Calculated properties

According to TASK, a regular As-As bond with added H near the interface of Al2O3 on As-terminated In0.5Ga0.5As(001) (1.2 Å into the In0.5Ga0.5As from interface 2, the lower As-terminated (001) face of In0.5Ga0.5As against Al2O3) (remark: one site in one model; shallow levels aren't counted; the passivant doesn't stay bonded at the defect; includes a wider rearrangement of the stack) has a stable charge with the Fermi level at the VBM of In0.5Ga0.5As of 1 e and a stable charge with the Fermi level at the CBM of In0.5Ga0.5As of -1 e.